Relaxed structures from a DFT study of the reaction O-GaMe2* + Me2NNH2 → O-GaMe(NHNMe2)* + CH4 (co-reactant's ligand exchange; following O-H* + GaMe3 → O-GaMe2* + CH4; the grafted Ga is bonded to one O and one OH of the surface) on α-cristobalite SiO2(101) with 4.9 single silanols per nm²

They can include metastable forms, forms that only their symmetry keeps from distorting, and reference structures, such as a clean host or a free molecule. Many lattices were held, and may come from another functional. Learned potentials proposed many of the starting structures, and made any amorphous part.

A slab (4 C, 1 Ga, 29 H, 2 N, 64 O and 32 Si atoms), relaxed in r2SCAN+rVV10 with the first 40 atoms held:
132
Lattice="12.8567 0 0 -2.0524 12.6918 0 0 0 25" pbc="T T F"
H 7.08 2.814 6
H 3.353 5.987 6
H -0.375 9.16 6
H 8.755 12.333 6
H 1.73 0.184 6.474
H 10.859 3.357 6.474
H 7.132 6.53 6.474
H 3.405 9.703 6.474
O 5.86 1.102 7.332
O 2.133 4.275 7.332
O 11.262 7.448 7.332
O 7.535 10.621 7.332
Si 6.589 2.542 7.355
Si 2.862 5.715 7.355
Si -0.866 8.888 7.355
Si 8.264 12.061 7.355
Si 2.254 0.295 7.843
O 9.267 0.518 7.774
Si 11.383 3.467 7.843
O 5.539 3.691 7.774
Si 7.656 6.64 7.843
O 1.812 6.864 7.774
Si 3.929 9.813 7.843
O 10.941 10.037 7.774
O 0 2.816 7.898
O 9.129 5.989 7.898
O 5.402 9.162 7.898
O 1.675 12.335 7.898
Si 5.232 0.017 8.345
O 2.383 1.84 8.29
Si 1.505 3.19 8.345
O 11.512 5.013 8.29
Si 10.634 6.363 8.345
O 7.785 8.186 8.29
Si 6.907 9.536 8.345
O 4.058 11.358 8.29
O 7.806 2.577 8.414
O 4.078 5.75 8.414
O 0.351 8.923 8.414
O 9.481 12.096 8.414
Si 9.1 1.719 8.85
Si 5.382 4.894 8.845
O 10.41 2.667 8.868
O 6.681 5.853 8.865
Si 1.648 8.061 8.854
O 2.953 9.016 8.867
Si 10.783 11.242 8.85
O -0.772 12.197 8.868
O 5.234 0.662 9.823
O 1.563 3.803 9.839
O 10.678 7.014 9.819
O 6.916 10.168 9.833
O 8.852 1.153 10.342
O 5.22 4.304 10.339
O 1.427 7.452 10.333
O 10.601 10.693 10.363
O 0.117 2.114 11.229
O 9.267 5.303 11.21
Si 4.622 0.403 11.292
Si 0.901 3.532 11.28
Si 10.029 6.732 11.262
O 5.471 8.54 11.296
Si 6.276 9.943 11.299
O 1.822 11.662 11.296
O -0.131 4.729 11.605
O 8.995 7.919 11.616
O 3.587 1.597 11.661
O 5.288 11.164 11.664
Si 9.403 1.331 11.853
Si 5.727 4.546 11.856
Si 1.942 7.641 11.859
Si 11.099 10.855 11.891
O 10.868 0.667 11.957
O 3.416 7.002 12.032
O 7.191 3.92 12.119
O -0.277 10.284 12.134
O 5.839 6.112 12.214
O 2.061 9.197 12.235
O 9.569 2.89 12.251
O 5.823 0.493 12.367
Si 12.365 1.117 12.352
O 2.037 3.533 12.44
Si 8.744 4.275 12.355
O 11.194 6.745 12.384
Si 4.931 7.444 12.367
O 7.469 9.924 12.397
Si 1.298 10.612 12.433
O -1.7 12.412 12.381
Si -0.357 5.857 12.747
Si 3.417 2.764 12.769
O 4.672 3.777 12.81
O 0.921 6.842 12.837
Si 8.779 9.049 12.756
O 10.059 10.044 12.837
Si 5.058 12.303 12.801
O 8.411 0.573 12.877
O 12.473 1.888 13.771
O 8.978 4.972 13.814
O 4.995 8.027 13.876
O 1.605 11.226 13.871
H 9.896 4.958 14.128
H -0.802 12.3 14.125
H -0.441 4.182 14.209
O -0.717 5.108 14.152
H 5.843 8.345 14.207
O 8.503 8.35 14.197
O 3.277 2.132 14.279
H 8.707 7.409 14.271
O 4.792 11.673 14.268
H 3.881 11.364 14.388
H -0.196 1.356 14.61
H 4.13 1.953 14.691
H -1.001 9.277 14.813
H 2.171 0.655 14.919
H 10.023 11.454 14.971
N -0.48 12.523 15.073
H 0.468 8.424 15.292
C -0.2 9.251 15.557
Ga 0.825 10.922 15.566
N 0.387 0.31 15.775
C 10.263 11.884 15.946
H 9.346 12.271 16.392
H -0.642 9.02 16.53
H 10.683 11.097 16.586
H 4.276 0.047 16.709
H 1.498 1.696 16.884
H 3.014 11.172 16.874
C 2.044 11.676 16.903
C 0.808 0.867 17.057
H -0.075 1.243 17.573
H 1.3 0.11 17.684
H 1.656 11.581 17.921

A slab (4 C, 1 Ga, 29 H, 2 N, 64 O and 32 Si atoms), relaxed in r2SCAN+rVV10 with the first 40 atoms held:
132
Lattice="12.8567 0 0 -2.0524 12.6918 0 0 0 25" pbc="T T F"
H 7.08 2.814 6
H 3.353 5.987 6
H -0.375 9.16 6
H 8.755 12.333 6
H 1.73 0.184 6.474
H 10.859 3.357 6.474
H 7.132 6.53 6.474
H 3.405 9.703 6.474
O 5.86 1.102 7.332
O 2.133 4.275 7.332
O 11.262 7.448 7.332
O 7.535 10.621 7.332
Si 6.589 2.542 7.355
Si 2.862 5.715 7.355
Si -0.866 8.888 7.355
Si 8.264 12.061 7.355
Si 2.254 0.295 7.843
O 9.267 0.518 7.774
Si 11.383 3.467 7.843
O 5.539 3.691 7.774
Si 7.656 6.64 7.843
O 1.812 6.864 7.774
Si 3.929 9.813 7.843
O 10.941 10.037 7.774
O 0 2.816 7.898
O 9.129 5.989 7.898
O 5.402 9.162 7.898
O 1.675 12.335 7.898
Si 5.232 0.017 8.345
O 2.383 1.84 8.29
Si 1.505 3.19 8.345
O 11.512 5.013 8.29
Si 10.634 6.363 8.345
O 7.785 8.186 8.29
Si 6.907 9.536 8.345
O 4.058 11.358 8.29
O 7.806 2.577 8.414
O 4.078 5.75 8.414
O 0.351 8.923 8.414
O 9.481 12.096 8.414
Si 9.1 1.721 8.845
O 10.41 2.668 8.868
Si 5.381 4.895 8.851
O 6.682 5.851 8.864
Si 1.648 8.06 8.852
O 2.951 9.018 8.868
Si 10.781 11.242 8.851
O -0.771 12.192 8.868
O 5.22 0.624 9.848
O 1.57 3.824 9.823
O 10.683 7.006 9.823
O 6.944 10.172 9.828
O 8.838 1.157 10.334
O 1.434 7.437 10.329
O 5.214 4.328 10.352
O 10.582 10.694 10.363
O 0.126 2.124 11.192
O 9.243 5.311 11.211
O 5.458 8.516 11.218
Si 4.619 0.398 11.335
Si 0.913 3.542 11.264
Si 10.026 6.728 11.262
Si 6.27 9.917 11.268
O 1.765 11.681 11.357
O -0.139 4.732 11.577
O 9.006 7.929 11.608
O 5.271 11.131 11.618
O 3.619 1.609 11.721
Si 9.392 1.342 11.839
O 10.862 0.687 11.928
Si 5.701 4.557 11.881
Si 1.928 7.633 11.858
Si 11.057 10.873 11.897
O 7.169 3.931 12.133
O 3.41 7.027 12.07
O -0.332 10.259 12.144
O 9.548 2.899 12.249
O 5.835 6.127 12.249
O 2.032 9.197 12.211
Si 12.358 1.144 12.319
Si 4.936 7.465 12.342
O 5.819 0.406 12.419
O 2.046 3.562 12.409
Si 8.721 4.282 12.357
O 11.181 6.724 12.397
O 7.428 9.886 12.4
Si 1.236 10.585 12.431
O -1.713 12.434 12.357
Si -0.362 5.836 12.738
Si 3.407 2.777 12.838
O 4.643 3.819 12.838
O 0.903 6.842 12.837
Si 8.76 9.045 12.754
O 10.009 10.077 12.848
Si 5.091 12.247 12.785
O 8.402 0.569 12.85
O 12.45 1.933 13.728
O 8.968 4.98 13.816
O 5.064 8.161 13.813
O 1.516 11.09 13.921
H -0.457 4.122 14.147
H 9.887 4.95 14.126
O -0.695 5.063 14.137
H -0.716 12.616 14.068
H 8.706 7.377 14.235
H 5.962 8.244 14.159
O 8.482 8.316 14.184
H 4.588 10.654 14.241
O 4.978 11.536 14.238
O 3.299 2.219 14.342
H -0.186 1.417 14.581
H 2.67 1.495 14.57
N 1.603 0.06 15.044
H 10.079 11.541 15.09
Ga 0.72 11.369 15.509
H 2.889 12.641 15.47
N 0.424 0.471 15.747
C 10.332 12.041 16.027
H 5.447 1.408 16.29
C 4.936 0.458 16.438
H 9.413 12.416 16.485
H 1.447 2.03 16.684
H 10.803 11.312 16.706
H 3.923 0.685 16.783
H 0.525 9.315 16.916
C 0.809 1.187 16.955
C 1.087 10.246 17.03
H 2.151 10.006 17.053
H 3.405 12.541 17.175
H -0.09 1.555 17.452
H 1.355 0.532 17.655
H 0.799 10.724 17.966

A slab (4 C, 1 Ga, 29 H, 2 N, 64 O and 32 Si atoms), relaxed in r2SCAN+rVV10 with the first 40 atoms held:
132
Lattice="12.8567 0 0 -2.0524 12.6918 0 0 0 25" pbc="T T F"
H 7.08 2.814 6
H 3.353 5.987 6
H -0.375 9.16 6
H 8.755 12.333 6
H 1.73 0.184 6.474
H 10.859 3.357 6.474
H 7.132 6.53 6.474
H 3.405 9.703 6.474
O 5.86 1.102 7.332
O 2.133 4.275 7.332
O 11.262 7.448 7.332
O 7.535 10.621 7.332
Si 6.589 2.542 7.355
Si 2.862 5.715 7.355
Si -0.866 8.888 7.355
Si 8.264 12.061 7.355
Si 2.254 0.295 7.843
O 9.267 0.518 7.774
Si 11.383 3.467 7.843
O 5.539 3.691 7.774
Si 7.656 6.64 7.843
O 1.812 6.864 7.774
Si 3.929 9.813 7.843
O 10.941 10.037 7.774
O 0 2.816 7.898
O 9.129 5.989 7.898
O 5.402 9.162 7.898
O 1.675 12.335 7.898
Si 5.232 0.017 8.345
O 2.383 1.84 8.29
Si 1.505 3.19 8.345
O 11.512 5.013 8.29
Si 10.634 6.363 8.345
O 7.785 8.186 8.29
Si 6.907 9.536 8.345
O 4.058 11.358 8.29
O 7.806 2.577 8.414
O 4.078 5.75 8.414
O 0.351 8.923 8.414
O 9.481 12.096 8.414
Si 5.381 4.896 8.847
Si 10.785 11.243 8.848
Si 9.099 1.716 8.854
O 10.408 2.667 8.868
O 6.682 5.851 8.866
Si 1.648 8.062 8.851
O 2.953 9.016 8.867
O -0.772 12.199 8.866
O 5.23 0.671 9.819
O 1.562 3.802 9.838
O 10.645 6.999 9.83
O 6.952 10.172 9.825
O 8.854 1.132 10.341
O 5.205 4.329 10.348
O 1.421 7.459 10.332
O 10.624 10.686 10.359
O 0.094 2.128 11.227
Si 4.626 0.399 11.288
Si 0.895 3.535 11.278
O 9.294 5.302 11.299
Si 10.038 6.74 11.302
O 5.491 8.522 11.251
Si 6.305 9.923 11.277
O 1.846 11.649 11.285
O -0.122 4.742 11.607
O 5.291 11.132 11.613
O 3.585 1.578 11.678
O 9.008 7.926 11.677
Si 1.965 7.633 11.847
Si 9.4 1.296 11.857
Si 5.726 4.541 11.866
Si -1.727 10.867 11.882
O 10.872 0.642 11.964
O 3.443 6.997 11.983
O 7.184 3.896 12.088
O -0.248 10.29 12.14
O 2.097 9.188 12.239
Si 12.367 1.113 12.347
O 9.549 2.852 12.258
O 5.84 6.098 12.277
Si 4.954 7.447 12.342
O 5.837 0.481 12.355
O 2.034 3.521 12.434
Si 8.731 4.242 12.395
O 11.239 6.774 12.385
O 7.473 9.913 12.393
Si 1.329 10.603 12.427
O -1.664 12.429 12.351
Si 3.412 2.757 12.774
O 4.67 3.764 12.815
Si -0.332 5.868 12.756
O 0.964 6.835 12.841
Si 8.81 9.087 12.796
O 10.087 10.083 12.837
Si 5.052 12.251 12.762
O 8.413 0.505 12.871
O 12.479 1.87 13.773
O 5.138 8.049 13.842
O 8.87 4.853 13.891
O 1.662 11.215 13.864
H 4.932 8.979 14
H -0.783 12.277 14.112
H -0.441 4.187 14.209
H 9.762 5.047 14.206
O -0.671 5.125 14.165
O 4.702 11.516 14.173
O 3.271 2.137 14.29
O 8.685 8.502 14.298
H 3.738 11.439 14.297
H 7.923 7.943 14.485
H -0.184 1.333 14.604
H 4.114 2.075 14.751
H -0.976 9.241 14.793
H 2.207 0.627 14.897
H 10.065 11.393 15.045
N -0.445 12.496 15.055
H 0.514 8.401 15.228
C -0.159 9.215 15.519
Ga 0.847 10.894 15.55
N 0.434 0.283 15.779
C 10.337 11.844 16.002
H -0.579 8.962 16.496
H 9.434 12.22 16.483
H 10.797 11.074 16.636
H 2.301 12.667 16.703
H 1.559 1.704 16.826
H 3.022 11.069 16.887
C 2.074 11.615 16.9
C 0.886 0.87 17.036
H 0.015 1.244 17.573
H 1.408 0.132 17.662
H 1.669 11.541 17.913

A slab (4 C, 1 Ga, 29 H, 2 N, 64 O and 32 Si atoms), relaxed in r2SCAN+rVV10 with the first 40 atoms held:
132
Lattice="12.8567 0 0 -2.0524 12.6918 0 0 0 25" pbc="T T F"
H 7.08 2.814 6
H 3.353 5.987 6
H -0.375 9.16 6
H 8.755 12.333 6
H 1.73 0.184 6.474
H 10.859 3.357 6.474
H 7.132 6.53 6.474
H 3.405 9.703 6.474
O 5.86 1.102 7.332
O 2.133 4.275 7.332
O 11.262 7.448 7.332
O 7.535 10.621 7.332
Si 6.589 2.542 7.355
Si 2.862 5.715 7.355
Si -0.866 8.888 7.355
Si 8.264 12.061 7.355
Si 2.254 0.295 7.843
O 9.267 0.518 7.774
Si 11.383 3.467 7.843
O 5.539 3.691 7.774
Si 7.656 6.64 7.843
O 1.812 6.864 7.774
Si 3.929 9.813 7.843
O 10.941 10.037 7.774
O 0 2.816 7.898
O 9.129 5.989 7.898
O 5.402 9.162 7.898
O 1.675 12.335 7.898
Si 5.232 0.017 8.345
O 2.383 1.84 8.29
Si 1.505 3.19 8.345
O 11.512 5.013 8.29
Si 10.634 6.363 8.345
O 7.785 8.186 8.29
Si 6.907 9.536 8.345
O 4.058 11.358 8.29
O 7.806 2.577 8.414
O 4.078 5.75 8.414
O 0.351 8.923 8.414
O 9.481 12.096 8.414
Si 9.109 1.722 8.846
Si 10.775 11.239 8.847
O 10.408 2.679 8.864
Si 5.375 4.889 8.854
O 6.68 5.844 8.867
Si 1.653 8.069 8.851
O 2.957 9.02 8.867
O -0.773 12.187 8.867
O 5.301 0.634 9.836
O 1.549 3.838 9.82
O 10.642 6.995 9.834
O 6.917 10.152 9.836
O 8.942 1.137 10.34
O 5.154 4.294 10.341
O 10.512 10.674 10.334
O 1.471 7.511 10.36
O 0.103 2.145 11.2
O 1.788 11.631 11.197
Si 4.62 0.352 11.268
Si 0.887 3.562 11.259
O 9.166 5.368 11.269
Si 9.984 6.765 11.289
O 5.513 8.489 11.318
Si 6.288 9.912 11.3
O 3.593 1.561 11.576
O -0.134 4.761 11.609
O 5.271 11.126 11.637
O 8.999 7.991 11.652
Si 11.07 10.864 11.839
Si 9.435 1.381 11.862
Si 5.645 4.473 11.875
Si 1.926 7.709 11.896
O -0.327 10.198 11.937
O 10.898 0.758 12.132
O 7.121 3.852 12.066
O 9.542 2.949 12.221
O 3.399 7.115 12.185
O -1.627 12.425 12.233
O 5.745 6.033 12.266
O 5.75 0.354 12.437
Si 12.453 1.113 12.35
O 2.044 3.549 12.391
Si 8.644 4.288 12.366
O 11.158 6.728 12.405
Si 4.969 7.439 12.434
O 2.007 9.264 12.355
O 7.462 9.969 12.409
Si 1.162 10.674 12.359
Si 3.355 2.66 12.739
O 8.376 0.611 12.809
O 4.618 3.668 12.84
Si -0.371 5.878 12.758
O 0.885 6.901 12.84
Si 8.791 9.123 12.801
Si 5.078 12.278 12.759
O 10.06 10.12 12.856
O -0.158 1.808 13.809
O 1.273 11.422 13.762
O 8.738 4.906 13.862
O 5.309 8.068 13.881
H 0.76 1.782 14.122
O 3.012 1.883 14.131
H 3.268 0.945 14.158
H -0.451 4.21 14.242
O -0.624 5.159 14.194
H 9.602 5.186 14.185
H 2.708 9.274 14.153
O 8.617 8.486 14.279
O 4.946 11.607 14.252
H 7.793 8.003 14.419
H 5.785 11.251 14.568
H 4.677 8.109 14.663
H -0.207 8.594 14.757
H 3.604 10.352 14.944
H 2.177 7.129 15.052
N 2.887 9.629 15.099
H -1.32 9.875 15.227
C -0.384 9.379 15.5
Ga 1.078 10.68 15.51
N 3.531 8.541 15.823
C 2.556 7.467 16.019
H 3.066 6.634 16.505
H -0.535 8.901 16.472
H 2.574 12.469 16.538
H 1.71 7.792 16.637
H 2.931 0.25 16.683
C 1.57 12.097 16.765
H 4.732 9.868 16.91
C 4.015 9.066 17.095
H 4.518 8.261 17.632
H 3.192 9.457 17.71
H 1.553 11.761 17.805

A slab (4 C, 1 Ga, 29 H, 2 N, 64 O and 32 Si atoms), relaxed in r2SCAN+rVV10 with the first 40 atoms held:
132
Lattice="12.8567 0 0 -2.0524 12.6918 0 0 0 25" pbc="T T F"
H 7.08 2.814 6
H 3.353 5.987 6
H -0.375 9.16 6
H 8.755 12.333 6
H 1.73 0.184 6.474
H 10.859 3.357 6.474
H 7.132 6.53 6.474
H 3.405 9.703 6.474
O 5.86 1.102 7.332
O 2.133 4.275 7.332
O 11.262 7.448 7.332
O 7.535 10.621 7.332
Si 6.589 2.542 7.355
Si 2.862 5.715 7.355
Si -0.866 8.888 7.355
Si 8.264 12.061 7.355
Si 2.254 0.295 7.843
O 9.267 0.518 7.774
Si 11.383 3.467 7.843
O 5.539 3.691 7.774
Si 7.656 6.64 7.843
O 1.812 6.864 7.774
Si 3.929 9.813 7.843
O 10.941 10.037 7.774
O 0 2.816 7.898
O 9.129 5.989 7.898
O 5.402 9.162 7.898
O 1.675 12.335 7.898
Si 5.232 0.017 8.345
O 2.383 1.84 8.29
Si 1.505 3.19 8.345
O 11.512 5.013 8.29
Si 10.634 6.363 8.345
O 7.785 8.186 8.29
Si 6.907 9.536 8.345
O 4.058 11.358 8.29
O 7.806 2.577 8.414
O 4.078 5.75 8.414
O 0.351 8.923 8.414
O 9.481 12.096 8.414
Si 10.777 11.239 8.842
Si 9.107 1.72 8.855
O 10.409 2.677 8.864
Si 5.378 4.892 8.856
O 6.682 5.846 8.866
Si 1.651 8.067 8.859
O 2.957 9.018 8.865
O -0.775 12.191 8.868
O 5.267 0.629 9.835
O 1.527 3.831 9.826
O 10.666 7.006 9.822
O 6.928 10.172 9.828
O 10.525 10.647 10.321
O 8.933 1.156 10.359
O 5.18 4.33 10.36
O 1.453 7.517 10.367
O 0.065 2.166 11.235
O 9.191 5.332 11.21
O 5.458 8.503 11.221
Si 4.591 0.382 11.279
Si 0.857 3.582 11.266
Si 9.979 6.747 11.251
Si 6.246 9.92 11.265
O 1.714 11.683 11.255
O 3.59 1.621 11.569
O -0.157 4.793 11.606
O 8.951 7.95 11.578
O 5.238 11.13 11.611
Si 11.037 10.85 11.836
Si 9.384 1.371 11.901
Si 5.638 4.532 11.903
Si 1.904 7.74 11.911
O -0.364 10.196 12.032
O 7.119 3.941 12.149
O 10.858 0.766 12.173
O 3.376 7.122 12.155
O -1.687 12.415 12.219
O 9.497 2.938 12.285
O 5.74 6.097 12.296
O 2.006 9.293 12.323
O 5.74 0.391 12.418
Si 12.416 1.116 12.369
O 2.013 3.582 12.4
Si 8.667 4.318 12.37
O 11.124 6.77 12.394
Si 4.924 7.488 12.376
O 7.401 9.91 12.403
Si 1.154 10.676 12.412
Si 3.338 2.71 12.738
Si 8.736 9.064 12.732
O 8.322 0.592 12.83
O 4.593 3.729 12.846
Si -0.403 5.916 12.75
O 0.852 6.927 12.843
O 9.991 10.086 12.818
Si 5.028 12.244 12.778
O -0.155 1.763 13.841
O 8.9 5.052 13.813
O 5.157 8.211 13.823
O 1.218 11.393 13.83
H 0.783 1.798 14.093
O 2.983 1.932 14.128
H 3.307 1.021 14.205
H 9.805 5.001 14.156
O -0.763 5.189 14.165
H 8.696 7.384 14.208
H 6.06 8.196 14.168
O 8.498 8.331 14.171
H 4.818 10.564 14.228
O 4.873 11.528 14.223
H -0.367 4.326 14.334
H -0.755 9.527 14.29
H -1.181 11.952 14.704
H 3.21 8.885 15.15
H 1.559 8.257 15.226
N -1.002 9.341 15.261
H 10.832 9.336 15.288
Ga 1.539 10.782 15.595
C 2.257 8.967 15.676
C -1.321 11.685 15.751
H 10.47 11.512 15.949
N -0.542 10.466 16.037
H 3.025 12.68 16.342
H -0.962 12.502 16.38
H 3.401 0.511 16.522
H 2.427 8.665 16.713
C 2.028 12.357 16.656
C -0.656 10.092 17.453
H -0.064 9.193 17.623
H 11.154 9.89 17.712
H 2.081 12.132 17.724
H -0.284 10.912 18.068

A slab (4 C, 1 Ga, 29 H, 2 N, 64 O and 32 Si atoms), relaxed in r2SCAN+rVV10 with the first 40 atoms held:
132
Lattice="12.8567 0 0 -2.0524 12.6918 0 0 0 25" pbc="T T F"
H 7.08 2.814 6
H 3.353 5.987 6
H -0.375 9.16 6
H 8.755 12.333 6
H 1.73 0.184 6.474
H 10.859 3.357 6.474
H 7.132 6.53 6.474
H 3.405 9.703 6.474
O 5.86 1.102 7.332
O 2.133 4.275 7.332
O 11.262 7.448 7.332
O 7.535 10.621 7.332
Si 6.589 2.542 7.355
Si 2.862 5.715 7.355
Si -0.866 8.888 7.355
Si 8.264 12.061 7.355
Si 2.254 0.294 7.843
O 9.266 0.518 7.774
Si 11.383 3.467 7.843
O 5.539 3.691 7.774
Si 7.656 6.64 7.843
O 1.812 6.864 7.774
Si 3.929 9.813 7.843
O 10.942 10.037 7.774
O 0 2.816 7.898
O 9.129 5.989 7.898
O 5.402 9.162 7.898
O 1.675 12.335 7.898
Si 5.232 0.017 8.345
O 2.383 1.84 8.29
Si 1.505 3.19 8.345
O 11.512 5.013 8.29
Si 10.634 6.363 8.345
O 7.785 8.186 8.29
Si 6.907 9.536 8.345
O 4.058 11.358 8.29
O 7.806 2.577 8.414
O 4.078 5.75 8.414
O 0.351 8.923 8.414
O 9.48 12.096 8.414
Si 9.102 1.72 8.847
Si 10.774 11.24 8.85
O 10.409 2.67 8.867
Si 5.379 4.892 8.856
O 6.681 5.848 8.866
Si 1.65 8.069 8.864
O 2.96 9.014 8.867
O -0.772 12.187 8.87
O 5.309 0.633 9.828
O 1.563 3.799 9.84
O 10.677 6.997 9.828
O 6.928 10.165 9.831
O 8.862 1.153 10.337
O 10.508 10.688 10.345
O 5.19 4.326 10.36
O 1.442 7.554 10.386
O 0.084 2.118 11.218
O 9.217 5.3 11.204
O 1.794 11.623 11.204
Si 4.634 0.344 11.259
Si 0.906 3.514 11.284
Si 10.009 6.713 11.261
O 5.502 8.475 11.252
Si 6.274 9.901 11.278
O 3.606 1.56 11.544
O -0.098 4.737 11.615
O 8.987 7.912 11.614
O 5.253 11.097 11.635
Si 9.381 1.34 11.855
Si 5.653 4.509 11.903
Si 1.898 7.74 11.934
Si 11.037 10.85 11.863
O 10.847 0.688 12.003
O -0.346 10.221 11.975
O 7.139 3.925 12.142
O 3.378 7.131 12.143
Si 12.37 1.097 12.344
O 9.524 2.899 12.264
O 5.729 6.068 12.322
O -1.71 12.397 12.335
O 5.766 0.359 12.415
O 2.046 3.473 12.436
Si 8.693 4.28 12.358
O 11.159 6.696 12.4
Si 4.929 7.469 12.395
O 1.978 9.28 12.423
O 7.448 9.908 12.394
Si 1.157 10.688 12.379
Si 3.395 2.626 12.744
O 8.351 0.577 12.832
O 4.621 3.682 12.837
Si -0.362 5.851 12.757
Si 8.759 9.037 12.754
O 10.031 10.037 12.847
Si 5.061 12.228 12.788
O 0.874 6.887 12.862
O 1.23 11.521 13.748
O 12.519 1.839 13.78
O 8.935 4.991 13.812
H 3.362 0.802 13.939
O 5.117 8.176 13.855
O 3.241 1.759 14.122
H 9.852 4.968 14.124
H -0.433 4.148 14.185
O -0.685 5.083 14.164
H 6.027 8.247 14.174
O 8.444 8.316 14.182
H 8.696 7.386 14.258
H 4.645 10.637 14.285
O 4.964 11.546 14.253
H 0.105 1.294 14.492
H -1.001 9.334 14.665
H 10.703 11.247 15.229
H 0.36 8.445 15.349
C -0.277 9.325 15.483
Ga 0.878 10.906 15.488
H 2.464 0.784 15.774
H 9.412 12.313 15.804
N 0.515 0.434 15.92
C 10.43 11.969 15.996
N 1.881 0.028 16.149
H -0.818 9.203 16.424
H 2.911 12.209 16.375
H 3.169 10.475 16.515
C 2.424 11.266 16.64
H 11.982 1.803 16.659
H 0.816 2.328 16.763
C 0.143 1.475 16.877
H 10.465 11.485 16.983
H 0.001 12.685 17.16
H 2.157 11.289 17.701
H 0.186 1.109 17.915

A slab (3 C, 1 Ga, 25 H, 2 N, 64 O and 32 Si atoms), relaxed in r2SCAN+rVV10 with the first 40 atoms held:
127
Lattice="12.8567 0 0 -2.0524 12.6918 0 0 0 25" pbc="T T F"
H 7.08 2.814 6
H 3.353 5.987 6
H -0.375 9.16 6
H 8.755 12.333 6
H 1.73 0.184 6.474
H 10.859 3.357 6.474
H 7.132 6.53 6.474
H 3.405 9.703 6.474
O 5.86 1.102 7.332
O 2.133 4.275 7.332
O 11.262 7.448 7.332
O 7.535 10.621 7.332
Si 6.589 2.542 7.355
Si 2.862 5.715 7.355
Si -0.866 8.888 7.355
Si 8.264 12.061 7.355
Si 2.254 0.295 7.843
O 9.267 0.518 7.774
Si 11.383 3.467 7.843
O 5.539 3.691 7.774
Si 7.656 6.64 7.843
O 1.812 6.864 7.774
Si 3.929 9.813 7.843
O 10.941 10.037 7.774
O 0 2.816 7.898
O 9.129 5.989 7.898
O 5.402 9.162 7.898
O 1.675 12.335 7.898
Si 5.232 0.017 8.345
O 2.383 1.84 8.29
Si 1.505 3.19 8.345
O 11.512 5.013 8.29
Si 10.634 6.363 8.345
O 7.785 8.186 8.29
Si 6.907 9.536 8.345
O 4.058 11.358 8.29
O 7.806 2.577 8.414
O 4.078 5.75 8.414
O 0.351 8.923 8.414
O 9.481 12.096 8.414
Si 5.381 4.897 8.843
Si 1.649 8.065 8.85
Si 9.103 1.714 8.859
O 10.407 2.672 8.867
O 6.683 5.851 8.865
O 2.954 9.016 8.865
Si 10.779 11.237 8.853
O -0.776 12.193 8.865
O 5.248 0.638 9.831
O 1.542 3.803 9.842
O 10.665 7.008 9.821
O 6.928 10.218 9.807
O 5.197 4.344 10.345
O 1.438 7.474 10.339
O 10.568 10.647 10.342
O 8.902 1.136 10.36
O 9.277 5.28 11.22
O 5.421 8.6 11.179
Si 6.24 10.012 11.246
Si 4.57 0.406 11.276
O 0.095 2.129 11.258
Si 0.889 3.542 11.293
Si 10.008 6.729 11.26
O 1.691 11.707 11.266
O 3.621 1.678 11.59
O -0.129 4.757 11.623
O 8.95 7.898 11.607
O 5.277 11.232 11.635
Si 9.386 1.29 11.897
Si 5.673 4.603 11.866
Si 1.925 7.703 11.865
Si 11.066 10.817 11.876
O 10.875 0.716 12.11
O 7.142 3.989 12.13
O 3.405 7.086 12.085
O -0.326 10.188 12.085
O 5.809 6.179 12.221
O 2.066 9.264 12.229
O 9.457 2.856 12.313
Si 4.933 7.532 12.293
O -1.67 12.38 12.273
O 5.724 0.409 12.409
Si 12.423 1.074 12.375
Si 8.706 4.282 12.367
O 11.169 6.762 12.386
O 7.411 9.926 12.367
Si 1.203 10.637 12.404
O 2.018 3.544 12.455
Si -0.366 5.9 12.746
Si 8.719 9.05 12.726
Si 3.403 2.758 12.784
O 4.617 3.844 12.819
O 0.9 6.903 12.834
O 10.005 10.027 12.817
O 8.402 0.465 12.886
Si 4.968 12.274 12.909
H 4.707 10.088 13.742
O 8.947 4.982 13.826
O 5.125 8.27 13.756
O -0.234 1.736 13.856
H 6.214 2.463 13.913
O 1.426 11.241 13.856
O 4.514 11.021 13.982
H 9.868 4.984 14.13
H 6.032 8.247 14.104
O 8.342 8.341 14.15
H 0.652 1.636 14.23
O 3.238 2.049 14.221
O -0.73 5.195 14.173
H 8.684 7.45 14.292
H -0.322 4.339 14.35
H 3.977 1.458 14.538
H 7.89 2.339 14.497
C 6.848 2.112 14.719
N 6.688 0.657 14.864
Ga 2.803 11.248 15.06
N 5.317 0.409 15.294
H 8.665 0.35 15.51
H 6.562 2.612 15.652
C 7.651 0.186 15.88
H 2.925 8.863 15.859
H 5.451 11.815 16.065
H 5.26 0.727 16.265
C 2.785 9.818 16.373
H 7.511 0.743 16.815
H 1.822 9.784 16.888
H 3.576 9.932 17.116
